DFT results

r²SCAN ΔSCF on r²SCAN+rVV10 geometries run on bare α-Al2O3(1-102), C atom (bonded to O and 2 C; one of 2 alike) of intact adsorbed acetylacetone (enol), coverage 0.82 per nm² (remark: not checked against measurements; at best metastable, as a reacted form is lower) finished: initial-state part of the C 1s shift (relative to C bonded to O and 2 C in gaseous Hacac, C-O 1.25 Å, C-C 1.43 to 1.50 Å) = 1.81 eV
r²SCAN ΔSCF on r²SCAN+rVV10 geometries run on pristine β-Si₃N₄(0001), C atom (bonded to H and 2 C) of intact adsorbed RuCp2, coverage 0.67 per nm² (remark: not checked against measurements; the surface is metastable, as it has a lower form; partly dissociated, with a bond stretched by over 18%) finished: initial-state part of the C 1s shift (relative to C bonded to H, 2 C and Ru in gaseous RuCp2) = 1.85 eV